DFT results

Ba2 F6 Pb1 (space group #71), under biaxial strain of -0.8% in the (010) plane by SevenNet-l3i5+D3(BJ) (machine-learned potential) → total energy per atom referenced to zero strain 0.749 meV atom⁻¹, ⟨σ_∥⟩ (tension positive) -0.778 GPa
fergusonite LuTaO4 (space group #15), -1% [001] uniaxial strain by r2SCAN+rVV10 → total energy per atom referenced to zero strain 1.117 meV atom⁻¹, longitudinal stress in uniaxial tension (+) or compression (−) -3.042 GPa
O3 Pd1 Sr1 (space group #12), (010) biaxial strain, ε_∥ = +2%, ε_⊥ = 0 by DFT-r2SCAN → total energy per atom referenced to zero strain 8.490 meV atom⁻¹, ⟨σ_∥⟩ (tension positive) 4.793 GPa
Hg2 Se1 Te1 (space group #160), under biaxial strain of +1.5% in the (11-20) plane by DFT-HSE06 → total energy per atom referenced to zero strain 3.374 meV atom⁻¹, ⟨σ_∥⟩ (tension positive) 1.145 GPa